Calculated properties

At the optB86b-vdW on r²SCAN geometries level, Y on Si's site in CoSi2 (Fm-3m) (remark: not checked against measurements) shows a dissolution energy of Y with elemental bulk Y and Si as reference states of 1.74 eV.
At the DD-PBE0 on HSE06 geometries level, an iron dopant on a germanium site in rutile germanium dioxide (No. 136) (charge -1, spin 5/2, about D2h symmetry) shows a combined contribution of all iron atoms to the net spin magnetisation of 4.31 electrons, a combined contribution of all germanium atoms to the net spin magnetisation of 0.03 electrons and a combined contribution of all oxygen atoms to the net spin magnetisation of 0.66 electrons.
According to r²SCAN+rVV10, the band of the Si-C stretch of CH3 bonded to Si (one mode per cell) at the reacting site after the step SiH3CH3(g) → SiH2CH3* + H* (at the two atoms of one dimer (bare Si and bare Si)) on bare silicon (001) surface with a 2×1 reconstruction (2.4 nm² surface cell) (remark: the product may have lower forms) has an average length of the bonds undergoing the stretching vibration of 1.870 angstrom, a bond-parallel Cartesian force constant k∥ between the two bonded atoms of 14.3 eV/Å² and a relative contribution of the named vibration to the band of 78 %.
According to DFT-HSE06, Ti on Hf's site next to interstitial N in monoclinic HfO2 (P21/c) (net spin 0 μB at charge +3 and 1 μB at charge +2, in a metastable form at charge +2) (remark: it has rearranged away from the named sites; from an extrapolated curve; such barriers missed their lab check, and real ones can be far lower) has an Eb,n (classical, CC diagram, q = +3 before capture) of 0.53 eV.
At the DFT-r2SCAN level, cleavage through a sheet of In on Ru sites in the (0001) plane of ruthenium (No. 194) (In areal density 3.95 nm⁻², i.e. 1 per 4 in-plane primitive cells, uncharged cell, interlayer spacing 2.13 Å at the cut) (remark: r2SCAN probably overstates the clean faces' magnetism) shows a largest local moment μ_max in the unrelaxed, widely separated halves of 0.64 μ_B.
According to PBEsol ΔSCF on r²SCAN+rVV10 geometries, a surface Ge atom (bonded to 3 Ge, and to N of the adsorbate; 0.6 Å below the adsorbate-free surface's top heavy atom) beside intact adsorbed HNMe2 on pristine p(2×2)-reconstructed Ge(100) with buckled dimers (0.78 nm⁻² coverage) (remark: a 3p hole stands in for the 3d one) has a binding energy Eb of the germanium 3d5/2 level with respect to the vacuum level of the surface without adsorbates (calibrated to one measured line) of 34.15 eV and a XPS chemical shift of Ge 3d5/2 from the substrate component of 0.33 eV.
According to r²SCAN+rVV10, a top Mg atom (originally bonded to 5 Cl) carrying 1 CH3COO (the surface has 1 Cl fewer) on MgCl2 (10-14) surface (1.56 nm² supercell) has a Mg Bader charge of 1.74 e, a total Bader charge of the ligands of -0.91 e, an outward movement of the Mg atom of -0.17 angstrom, a minimum bond length of the Mg atom to the surface of 2.38 angstrom and a residual coordination number of the Mg atom to the surface of 4.
At the DFT-PBEsol level, the band of the Si-O stretch of OH bonded to Si (mixed with the motion of the slab's own bonds; the higher in wavenumber of 2 such; one mode per cell) at the reacting site after the step O-HfI3* + H2S → O-HfI2(SH)* + HI (earlier: HfI4 binds at O-H and loses I as HI) on low-cristobalite SiO2(101) (single-silanol coverage: 4.9 nm⁻²) (1.6 nm² surface cell) (remark: such values missed their lab check in r2SCAN+rVV10; the product may have lower forms) shows a ν̃_harm of 974 cm⁻¹.
At the DFT-r2SCAN level, an In atom (bonded to 6 O; 3.14 Å from the defect) at an O vacancy (charge +2; the missing O was bonded to 2 In and 1 Zn; nearest metals In at 2.3 Å, Zn at 2.4 Å, In at 2.6 Å, Zn at 2.9 Å and In at 3.1 Å) in amorphous InGaZnO_x (In/Ga/Zn molar ratio 4/1/1) (remark: not checked against measurements; a learned potential made the glass; without the cell's charged background, about 0.2 eV higher per unit of positive charge; with the core hole its sign may differ) shows an initial-state In 1s core-level binding energy shift relative to the In average in the defect-free film of 0.06 eV and an In 1s BE shift (initial state only, same atom, defective minus pristine) of 0.11 eV.
According to RPBE//rev-vdW-DF2, the elementary step Si2H6* → SiH3SiH2* + H* on the Si termination of tetragonal MoSi2(112) at 16.9 nm⁻² F precoverage (supercell area of 1.24 nm²) (remark: the surface itself rearranges; the layer has a lower arrangement that the search missed; the layer rearranges into a higher form than its reference, and a lower one may exist; may include a further rebuilding of the surface; the reactant is unbound in this method, so this means little) has an intrinsic activation energy of the surface step, from the adsorbed reactant of 1.90 eV.
According to DFT-PBEsol, perovskite CaTiO3 with 2 Bi for Ca and 1 Ca vacancy in 8 formula units (lowest arrangement found, stress-free, space group Pm) (remark: not checked against measurements) has a softest optical mode frequency at Γ (39 atoms per cell, LO-TO splitting not included) of 57 cm⁻¹ and an ω_max(Γ) (optical modes, 39-atom cell, no LO-TO splitting) of 805 cm⁻¹.
At the LAK on r²SCAN geometries level, a Zn atom (bonded to 3 O at 1.86 to 1.89 Å) in amorphous oxide of Ga and Zn in the atomic ratio 1:5 (defect-free, melt-quenched sample 4) (remark: such values missed their lab check; a learned potential made the glass) shows an electric quadrupole interaction constant C_Q(⁶⁷Zn) of 58.5 MHz.
According to B2GP-PLYP-D3(BJ)//ωB97X-D3(BJ), the gas-phase dissociative ionization e⁻ + Mg(SiMe3)Cl → MgCl⁺ + SiMe3 + 2 e⁻ (remark: not checked against measurements) has a 0 K thermochemical limit for the reaction of 10.14 eV.
At the LAK on r²SCAN geometries level, an O atom (bonded to 4 In; 3.46 Å from the defect) at an O vacancy holding two H (charge +2; as one H on metal and a hydroxyl; the missing O was bonded to 2 In and 1 Zn; nearest metals Zn at 1.8 Å, In at 2.2 Å, In at 2.5 Å, In at 3.4 Å and In at 3.4 Å) in amorphous In-Zn oxide (In:Zn = 5:1) (remark: such values missed their lab check; a learned potential made the glass) shows a nuclear quadrupole coupling constant C_Q of ¹⁷O of -1.54 MHz.
According to r²SCAN+rVV10, the etch step Br2(g) → Br (on 1 O) + Br (on 1 Zr) (Br2 breaking its Br-Br bond) on pristine monoclinic ZrO2(-111) (cell area 1.33 nm²) (remark: so low a frequency is only rough) has a lower bound for the imaginary wavenumber at the transition state of 38 cm⁻¹.
At the level of a mean-field microkinetic model on optB88-vdW//rev-vdW-DF2 (worse than guessing on published processes), thermal ALD of W on W(110) from WCl5, then Si2H6 (doses: 10 Pa for 2 s then 100 Pa for 10 s, with 5 s purges) (remark: this model missed its lab check; some by-products' volatility is assumed) shows a T_min of the ALD window (scan range 50–400 °C) of 125 °C and an upper temperature limit of the ALD window (scanned from 50 to 400 °C) of 400 °C.